optPBE-vdW run on Cd7ZnSe5Te3 in P3m1, Bi substituting for Se (site 3 of 5), 1 in 15 (remark: doubtful: it includes the strain energy of another functional's geometry) finished: substitutional energy = 2.27 eV
DFT (r2SCAN) run on Heusler LiNi2Ge in Fm-3m, Zn incorporated on the Ni sublattice, 1/16 substitution finished: substitutional energy = 0.56 eV
DFT-PBEsol run on Li2InGaS4 in I-4, Ge incorporated on the In sublattice, 1/4 substitution (remark: doubtful) finished: substitutional energy = 1.57 eV
hybrid DFT (HSE06) run on monoclinic Pt3Si, As incorporated on the Si sublattice, 1/8 substitution finished: substitutional energy = 1.77 eV
DFT (r2SCAN) run on Y3AuZn2 in P-3m1, Cd incorporated on the Au sublattice, 1/6 substitution finished: substitutional energy = 1.14 eV
hybrid DFT (HSE06) run on SrMg4Y3 in P4/mmm, Cd incorporated on the Mg sublattice, 1/16 substitution (remark: doubtful: it includes the strain energy of another functional's geometry) finished: substitutional energy = -0.58 eV
MACE-MPA-0+D3(BJ) (machine-learned potential) run on MgCdZn2O4 in I-4, Ga substituting for Cd, 1 in 5 finished: substitutional energy = -1.63 eV
DFT-PBEsol run on HfTaB4 in P6/mmm, Sc incorporated on the Hf sublattice, 1/4 substitution finished: substitutional energy = -0.47 eV
PET-OMAD-S (machine-learned potential) run on Ba2Ag3GaSn4 in P-4m2, Cd incorporated on the Ag sublattice (4-fold site), 1/12 substitution finished: substitutional energy = -0.09 eV
DFT (LDA) run on WAl5 in P6322, Ir incorporated on the Al sublattice (site 3 of 3), 1/30 substitution (remark: doubtful: it includes the strain energy of another functional's geometry) finished: substitutional energy = -0.76 eV
DFT (LDA) run on α-PbO2 in Pbcn, Bi incorporated on the Pb sublattice, 1/8 substitution (remark: doubtful: it includes the strain energy of another functional's geometry) finished: substitutional energy = 0.27 eV
PET-OMAD-S (machine-learned potential) run on Mg2Pb5Se7 in P-1, Au incorporated on the Mg sublattice, 1/4 substitution finished: substitutional energy = 2.90 eV
DFT-PBEsol run on Fe5Si3 in P63/mcm, Pd incorporated on the Fe sublattice (15-fold site), 1/20 substitution finished: substitutional energy = -0.12 eV
DFT-PBEsol run on Ti3Ru8Al5 in I4mm, Zn incorporated on the Al sublattice (site 1 of 5), 1/10 substitution finished: substitutional energy = 1.68 eV
SevenNet-0 (machine-learned potential) run on Cu2GaAlO4 in P-3m1, Si substituting for Ga, 1 in 4 finished: substitutional energy = -1.70 eV
PET-MAD-S 1.6 (machine-learned potential) run on HgAl2Po4 in I-4, Te incorporated on the Po sublattice, 1/20 substitution finished: substitutional energy = -0.38 eV
DFT-PBEsol run on Mg2Ni3B in R-3m, Al incorporated on the Ni sublattice, 1/12 substitution finished: substitutional energy = 0.07 eV
PET-OMAD-S (machine-learned potential) run on A15 Mo3Pt in Pm-3n, Pd substituting for Pt, 1 in 8 finished: substitutional energy = 0.72 eV
r²SCAN+SOC run on PdSe2 in Pa-3, Ge incorporated on the Pd sublattice, 1/8 substitution (remark: doubtful: it includes the strain energy of another functional's geometry) finished: substitutional energy = 1.08 eV
DFT (r2SCAN) run on Ca6S5 in C2/m, Cl incorporated on the S sublattice (site 3 of 3), 1/15 substitution finished: substitutional energy = 1.00 eV
SG4 run on ZnGa2SiAs4 in I-42m, Ge incorporated on the Ga sublattice, 1/10 substitution (remark: doubtful: it includes the strain energy of another functional's geometry) finished: substitutional energy = 1.31 eV
MS0 run on Sr2Cu3InSn4 in C222, La incorporated on the Sr sublattice, 1/6 substitution (remark: doubtful: it includes the strain energy of another functional's geometry) finished: substitutional energy = -0.58 eV
AM05 run on BaLaPd2Ga2 in P-3m1, Au incorporated on the Pd sublattice, 1/8 substitution (remark: doubtful: it includes the strain energy of another functional's geometry) finished: substitutional energy = -0.02 eV
r²SCAN-L run on Mg2LaZn3 in P6/mmm, Hg incorporated on the Zn sublattice, 1/18 substitution (remark: doubtful: it includes the strain energy of another functional's geometry) finished: substitutional energy = 0.00 eV
hybrid DFT (HSE06) run on ZrTa4 in I4/m, Sc incorporated on the Ta sublattice, 1/20 substitution finished: substitutional energy = 0.53 eV
MACE-MPA-0 (machine-learned potential) run on RuNiCu2Al4 in Amm2, Zn incorporated on the Al sublattice (site 1 of 2), 1/16 substitution finished: substitutional energy = 0.62 eV
hybrid DFT (HSE06) run on In2Ga3AlAs6 in Pmm2, Sn incorporated on the As sublattice (site 4 of 4), 1/12 substitution (remark: doubtful: it includes the strain energy of another functional's geometry) finished: substitutional energy = 1.74 eV
r²SCAN+SOC run on Ag12Ga3Sn in P4/mmm, Pb substituting for Ga (site 2 of 2), 1 in 6 (remark: doubtful: it includes the strain energy of another functional's geometry) finished: substitutional energy = 0.52 eV
SCAN+rVV10 run on Mg2ZrTiO6 in P4mm, Ta substituting for Ti, 1 in 4 (remark: doubtful: it includes the strain energy of another functional's geometry) finished: substitutional energy = 1.87 eV
DFT-PBEsol run on Lu2Te3 in R-3, Sc incorporated on the Lu sublattice (site 2 of 3), 1/12 substitution finished: substitutional energy = 0.18 eV
PET-MAD-S 1.6 (machine-learned potential) run on δ′-Ti2N in I41/amd, Rh substituting for Ti, 1 in 20 finished: substitutional energy = 1.83 eV
PET-OMat-S (machine-learned potential) run on zinc-blende GaAs, W incorporated on the Ga sublattice, 1/16 substitution finished: substitutional energy = 3.36 eV